First-principles data

Formula  Symmetry  System  Functional  Remark  Closest Zr···Zr contact [Å]  d_min(Zr–Si) [Å]  Closest Si···Si contact [Å]
ZrSi2  Cmcm, #63  random substitution of silicon by zirconium, concentration 4% on the silicon sublattice, 2.9 per 100 sites overall  DFT (PBEsol)  many defects may have changed form on relaxing  2.72  2.53  2.34